crystal	symmetry	functional	remark	energy of mixing from V and Zr in the Im-3m structure [meV/atom]
ZrV3	Fm-3m	LDA	doubtful: it includes the strain energy of another functional's geometry	185.5
Zr3V	Fm-3m	LDA	doubtful: it includes the strain energy of another functional's geometry	175.3